Calculated properties

tetragonal LaPt$_2$Si$_3$ in I4/mmm / r²SCAN / absorption of a small sphere in water (400 to 700 nm) 14 μm²/μm³ / absorption of a small sphere in water (700 to 1350 nm) 8.4 μm²/μm³
orthorhombic CaPd$_6$In$_5$ in Cmmm / r²SCAN / absorption of a small sphere in water (400 to 700 nm) 27 μm²/μm³ / absorption of a small sphere in water (700 to 1350 nm) 5.1 μm²/μm³
tetragonal Ca$_2$PdZn$_4$Ga$_3$ in P$\bar{4}$m2 / r²SCAN / absorption of a small sphere in water (400 to 700 nm) 21 μm²/μm³ / absorption of a small sphere in water (700 to 1350 nm) 4.6 μm²/μm³
rhombohedral Ti$_3$Ru$_4$Al in R$\bar{3}$m / r²SCAN / absorption of a small sphere in water (400 to 700 nm) 6.4 μm²/μm³ / absorption of a small sphere in water (700 to 1350 nm) 2.3 μm²/μm³
hexagonal U$_2$Co$_3$Si in P6$_3$/mmc / r²SCAN / absorption of a small sphere in water (400 to 700 nm) 9.4 μm²/μm³ / absorption of a small sphere in water (700 to 1350 nm) 2.7 μm²/μm³
tetragonal Y$_5$Au$_2$Sb in I4/mcm / r²SCAN / absorption of a small sphere in water (400 to 700 nm) 24 μm²/μm³ / absorption of a small sphere in water (700 to 1350 nm) 6.6 μm²/μm³
hexagonal SrAl in P6$_3$/mmc / r2SCAN+rVV10 / absorption of a small sphere in water (400 to 700 nm) 31 μm²/μm³ / absorption of a small sphere in water (700 to 1350 nm) 7.4 μm²/μm³
V5W7 in C2/m / r²SCAN / absorption of a small sphere in water (400 to 700 nm) 11 μm²/μm³ / absorption of a small sphere in water (700 to 1350 nm) 4.4 μm²/μm³